Computed values

DFT (r2SCAN) run on In3N (No. 167) finished: net moment = 0.0 μB per atom
DFT (r2SCAN) run on kyanite (Al2SiO5) (P-1) finished: net moment = 0.0 μB per atom
hybrid DFT (HSE06) run on Al2As4Ga2SZn (No. 160) finished: net moment = 0.0 μB per atom
DFT (r2SCAN) run on Be3WMo2N6 (Cm) finished: net moment = 0.0 μB per atom
r²SCAN+rVV10 run on O6Sb2TiZn (No. 146) finished: net moment = 0.0 μB per atom
DFT (PBEsol) run on N5Ti3V (No. 8) finished: net moment = 0.0 μB per atom
DFT (r2SCAN) run on CMn2Tc3 (No. 213) finished: net moment = 0.0 μB per atom
r²SCAN+U+rVV10 run on MnBr2 (R-3m) finished: net moment = 0.0 μB per atom
DFT (r2SCAN) run on BPtY (No. 198) finished: net moment = 0.0 μB per atom
r²SCAN+rVV10 run on NiSe4 (No. 4) finished: net moment = 0.0 μB per atom
DFT (r2SCAN) run on fergusonite LuNbO4 finished: net moment = 0.0 μB per atom
DFT (r2SCAN) run on Al2N3Sc (No. 31) finished: net moment = 0.0 μB per atom
r²SCAN+rVV10 run on AgAs3 (No. 122) finished: net moment = 0.0 μB per atom
DFT (PBEsol) run on N2Nb3 (No. 12) finished: net moment = 0.0 μB per atom
DFT (r2SCAN) run on Cu2F6Sr (No. 60) finished: net moment = 0.0 μB per atom
r²SCAN+rVV10 run on As2Ti5 (No. 65) finished: net moment = 0.0 μB per atom
r²SCAN+rVV10 run on Al3CO2 (P3) finished: net moment = 0.0 μB per atom
DFT (r2SCAN) run on Nb2O5Sr2 (No. 63) finished: net moment = 0.0 μB per atom
optB86b-vdW run on As2SSeTe (No. 11) finished: net moment = 0.0 μB per atom
DFT (r2SCAN) run on BaCrHfO6 (No. 113) finished: net moment = 0.0 μB per atom
r²SCAN+rVV10 run on K2SrTe2 (No. 164) finished: net moment = 0.0 μB per atom
DFT (r2SCAN) run on Nb2Cr2C3 (R-3m) finished: net moment = 0.0 μB per atom
DFT (r2SCAN) run on Pt4Si (No. 194) finished: net moment = 0.0 μB per atom
DFT (r2SCAN) run on BSc3 (No. 63) (remark: the magnetic order is undecided) finished: net moment = 0.2 μB per atom